First-principles data

| Compound | Space group | System | Functional | Remark | Result |
|---|---|---|---|---|---|
| Na₄AuCoO₅ | No. 63 | V_{O} (q = 0) center (3-fold site), cell size N_atoms = 44 | PBEsol | - | net spin moment of the cell 12 μB; largest spin moment on one atom 2.621 μB |
| Ge₃SiC₄ | No. 187 | Geᵢ (q = 0) center, cell size N_atoms = 32 | r2SCAN+D3(BJ) | - | net spin moment of the cell 1.938 μB; largest spin moment on one atom 0.106 μB |
| ScSH | No. 187 | Cd_{Sc} center, 1 in every 8 substituted | DD-RSH-CAM | doubtful | net spin moment of the cell 0.250 μB; largest spin moment on one atom 0.023 μB |
| GaAl₂As₃ | No. 156 | Si_{As} center (next to 1 Al and 3 Ga), 1 in every 12 substituted | r2SCAN | doubtful | net spin moment of the cell 0.221 μB; largest spin moment on one atom 0.026 μB |
| Ba2ZrTiO6 | Fm-3m | La substituting for Zr, 1 in 4 | PBEsol | doubtful | net spin moment of the cell 0.993 μB |
| InGaAl₂P₄ | No. 160 | Si_{P} center (next to 3 Al and 1 Ga), 1 in every 16 substituted | r2SCAN | doubtful: the moment doesn't fit the electron count, so bands are partly filled on this k-mesh | net spin moment of the cell 0.567 μB; largest spin moment on one atom 0.109 μB |
| Sr₂LaInTe₄ | No. 10 | La_{Sr} (q = 0) center (site 1 of 2), cell size N_atoms = 32 | r2SCAN+D3(BJ)-ATM | doubtful | net spin moment of the cell 0.332 μB; largest spin moment on one atom 0.031 μB |
| stannite Cu₂HgSnSe₄ | No. 121 | Mn_{Cu} center, 1 in every 8 substituted | r2SCAN+rVV10 | doubtful: the moment doesn't fit the electron count, so bands are partly filled on this k-mesh | net spin moment of the cell 4.463 μB; largest spin moment on one atom 4.349 μB |
| NaCrSe2 | R3m | As substituting for Se (site 2 of 2), 1 in 14 | PBEsol | - | net spin moment of the cell 20 μB; largest spin moment on one atom 2.901 μB |
| Zn2GeO4 | I41/amd | Bi substituting for Ge, 1 in 4 | r2SCAN+D3(BJ) | doubtful | net spin moment of the cell 0.375 μB; largest spin moment on one atom 0.065 μB |
| Na₂PdSe₂ | No. 36 | Cl_{Se} center (site 2 of 2), with 8.33% chlorine | PBEsol | doubtful: the moment doesn't fit the electron count, so bands are partly filled on this k-mesh | net spin moment of the cell 0.778 μB; largest spin moment on one atom 0.150 μB |
| LaIrSbO₆ | No. 149 | V_{O} (q = 0) center, cell size N_atoms = 27 | HSE12s | - | net spin moment of the cell 3 μB; largest spin moment on one atom 0.744 μB |